First-principles data

| crystal | system | functional | remark | result |
|---|---|---|---|---|
| O vacancy decorated with 2 F atoms in the interfacial region of HfO2 on Ge(001) | 0.4 Å into the amorphous HfO2 from interface 1, the upper (001) face of Ge against HfO2 | hybrid DFT (HSE06) | one site in one model; a metastable level; includes a wider rearrangement of the stack; this method missed its lab check | E(-1/-2) − EV, with EV of Ge 0.62 eV |
| a Ge dangling bond (backed by two O and one Ge) with P in place of the Ge near the interface of GeO2 on Ge(001) (model 2) | 1.2 Å into the amorphous GeO2 from interface 1 | HISS | one site in one model; one charge is only metastable; the defect moves or rebonds away from this site; its depth differs with its charge; the same calculation in HSE06 missed its lab check | E(+1/0) − EV, with EV of Ge -0.04 eV |